DFT results

compound, symmetry, case, method, remark, result
N_O point defect close to the interface of amorphous Al₂O₃ on amorphous InGa₃Zn₂O₈, -, "within a-Al₂O₃, 5.2 Å beyond interface 1, first shell of 4 Al", DFT (r2SCAN), one site in one model; the same calculation in HSE06 missed its lab check, "Et − Ev (0/-1), a-InGa₃Zn₂O₈ 1.46 eV"
alpha-quartz SiO2, P3221, "B on Si's site next to Hf on Si's site, charge 0, spin 1/2, about C1 symmetry, nucleus: Si with 4 O at 1.60 to 1.62 Å, 3.35 Å from the atom with the most spin", DD-PBE0 on HSE06 geometries, -, spin density integrated over the atom's Voronoi cell 0.000 electrons